Simulation summary

Li2CrCl4 in #12 by r2SCAN+U => magnetization M 0.0 μB per atom